Calculated properties

formula & theory & remark & activation energy relative to the separately adsorbed reactants [eV] \\
\hline
the reaction MoO2I2* + Al* → MoO2I* + AlI* on Mo(110) & r2SCAN+rVV10//rev-vdW-DF2 & the same calculation in rev-vdW-DF2 missed its lab check & 0.82 \\
reaction of adsorbed Cp with adsorbed atomic O to form adsorbed cyclo[CCHCHCHCH] and adsorbed OH on Ru(0001) & RPBE//rev-vdW-DF2 & - & 1.82 \\